Calculated properties

According to PBEsol on HSE06 geometries, a substitutional iridium impurity at the hafnium site in monoclinic hafnium oxide (charge -2, spin 1/2, about C1 symmetry, nucleus: Hf with 7 O at 2.04 to 2.30 Å, 3.59 Å from the atom with the most spin) (remark: this charge is never the stable one) has a net spin on the atom (in its Voronoi cell) of 0.009 electrons.
At the PBEsol on HSE06 geometries level, a substitutional technetium impurity at the zirconium site in m-zirconia (charge +2, spin 1/2, about C1 symmetry, nucleus: Zr with 7 O at 2.04 to 2.27 Å, 3.44 Å from the atom with the most spin) shows a net spin on the atom (in its Voronoi cell) of 0.007 electrons.
According to hybrid DFT (HSE06), a phosphorus-vacancy complex (V_Ge–P_Ge) in diamond-cubic germanium (at the measured lattice, charge -2, spin 1/2, about Cs symmetry, nucleus: Ge with 3 Ge at 2.48 to 2.53 Å, with the most spin, mean of 2 alike) (remark: probably depends on the cell's size; sensitive to the k-mesh) has a net spin on the atom (in its Voronoi cell) of 0.165 electrons, a net s spin on the atom (in its PAW sphere) of 0.050 electrons and a net p spin on the atom (in its PAW sphere) of 0.060 electrons.
According to PBEsol on HSE06 geometries, the hydrogen-sulfur pair (H_i–S_Si) in diamond cubic silicon (space group Fd-3m, #227) (charge 0, spin 1/2, about C3v symmetry, nucleus: Si with 4 Si at 2.35 to 2.37 Å, 3.81 Å from the atom with the most spin, mean of 6 alike) (remark: the cell is far too small for this state) has a net spin on the atom (in its Voronoi cell) of 0.015 electrons.